Computed values

r2SCAN+rVV10 run on Sc3Si2 in P4/mbm finished: ωp,a = 2.67 eV, plasma frequency for light polarized along b = 2.67 eV, plasma frequency for light polarized along c = 2.31 eV, largest principal plasma frequency = 2.67 eV
r2SCAN+rVV10 run on GeSb3Se6 in R3 finished: ωp,a = 1.76 eV, plasma frequency for light polarized along b = 1.76 eV, plasma frequency for light polarized along c = 1.16 eV, largest principal plasma frequency = 1.76 eV
r2SCAN+rVV10 run on Y2Zn2Te in P-6m2 finished: ωp,a = 3.23 eV, plasma frequency for light polarized along b = 3.23 eV, plasma frequency for light polarized along c = 2.09 eV, largest principal plasma frequency = 3.23 eV
r2SCAN+rVV10 run on Ba2Cd3Bi4 in Cmce finished: ωp,a = 4.43 eV, plasma frequency for light polarized along b = 1.30 eV, plasma frequency for light polarized along c = 1.74 eV, largest principal plasma frequency = 4.43 eV
r2SCAN+rVV10 run on BiSn3Te4 in R-3m finished: ωp,a = 5.06 eV, plasma frequency for light polarized along b = 5.06 eV, plasma frequency for light polarized along c = 3.34 eV, largest principal plasma frequency = 5.06 eV
r2SCAN+rVV10 run on Ta5Ga2As in Fmmm finished: ωp,a = 3.38 eV, plasma frequency for light polarized along b = 3.00 eV, plasma frequency for light polarized along c = 2.24 eV, largest principal plasma frequency = 3.38 eV
r2SCAN+rVV10 run on BiPtTe in P213 finished: ωp,a = 3.91 eV, plasma frequency for light polarized along b = 3.91 eV, plasma frequency for light polarized along c = 3.91 eV, largest principal plasma frequency = 3.91 eV
r2SCAN+rVV10 run on Li4Ag4Sn in I4/mmm finished: ωp,a = 5.61 eV, plasma frequency for light polarized along b = 5.61 eV, plasma frequency for light polarized along c = 5.75 eV, largest principal plasma frequency = 5.75 eV
r2SCAN run on Nb4AlC2 in P63/mmc finished: ωp,a = 4.26 eV, plasma frequency for light polarized along b = 4.26 eV, plasma frequency for light polarized along c = 1.25 eV
r2SCAN+rVV10 run on MoCr2 in Fd-3m finished: ωp,a = 3.45 eV, plasma frequency for light polarized along b = 3.45 eV, plasma frequency for light polarized along c = 3.45 eV, largest principal plasma frequency = 3.45 eV
r2SCAN+rVV10 run on HfZrS2 in R-3m finished: ωp,a = 8.52 eV, plasma frequency for light polarized along b = 8.52 eV, plasma frequency for light polarized along c = 8.42 eV, largest principal plasma frequency = 8.52 eV
r2SCAN run on Ba2NbS4 in I4/mmm finished: ωp,a = 2.99 eV, plasma frequency for light polarized along b = 2.99 eV, plasma frequency for light polarized along c = 0.14 eV
r2SCAN+rVV10 run on NiAs-type TiS finished: ωp,a = 3.38 eV, plasma frequency for light polarized along b = 3.38 eV, plasma frequency for light polarized along c = 3.11 eV, largest principal plasma frequency = 3.38 eV
r2SCAN+rVV10 run on Pd3Bi2S2 in I213 finished: ωp,a = 3.44 eV, plasma frequency for light polarized along b = 3.44 eV, plasma frequency for light polarized along c = 3.44 eV, largest principal plasma frequency = 3.44 eV
r2SCAN+rVV10 run on CdBi2 in Pnnm finished: ωp,a = 4.76 eV, plasma frequency for light polarized along b = 4.60 eV, plasma frequency for light polarized along c = 7.81 eV, largest principal plasma frequency = 7.81 eV
r2SCAN+rVV10 run on HfBeBi in P4/nmm finished: ωp,a = 4.63 eV, plasma frequency for light polarized along b = 4.63 eV, plasma frequency for light polarized along c = 4.31 eV, largest principal plasma frequency = 4.63 eV